With rev-vdW-DF2//r²SCAN+rVV10, we obtain for tricarbonyl(trimethylenemethane)ruthenium adsorbed on a full inhibitor layer of bis(dimethylamino)dimethylsilane (bound by SiMe2(NMe2)2 → SiC4H12N* + C2H6N*; 1.1 per nm²), less one molecule per cell, on bare TiN(100) surface (supercell area of 1.78 nm²) (remark: not checked against measurements; its electronic state is in doubt; the adsorbed precursor has a lower state, perhaps behind a barrier) an adsorption energy for molecular (undissociated) adsorption, negative if favourable of -0.72 eV.
With rev-vdW-DF2//r²SCAN+rVV10, we obtain for MoO2Cl2 adsorbed on a full inhibitor layer of 2,2,6,6-tetramethyl-3,5-heptanedione (enol) (bound by Hthd + OH* → C11H19O2* + H2O; 1.8 per nm²), less one molecule per cell, on amorphous Al2O3 surface bearing 7.2 OH groups per nm² (supercell area of 1.11 nm²) (remark: not checked against measurements; one patch of a glass that a learned potential made; the slab has a lower form) an adsorption energy for molecular (undissociated) adsorption, negative if favourable of -1.46 eV.